[rev-vdW-DF2] bare Rh(111), ordered monolayer of the carboxylic acid C12H24O2 (R-COOH → RCOO* + ½ H2, R = undecyl), 4.6 molecules per nm², 2 per cell: number of gauche torsions along the tails, Ng = 0 per cell, mean number of surface anchoring bonds = 2 per molecule, mean molecule–substrate oxygen–rhodium bond distance = 2.08 Å
[rev-vdW-DF2] (001) face of bare monoclinic ZrO2, ordered monolayer of the phosphonic acid C18H39O3P (R-PO(OH)2 → RPO3H* + H*, R = octadecyl, H* on a surface anion), 3.73 molecules per nm², 1 per cell (remark: includes a rearrangement of the surface): number of gauche torsions along the tails, Ng = 0 per cell, mean number of surface anchoring bonds = 3 per molecule, mean molecule–substrate oxygen–zirconium bond distance = 2.32 Å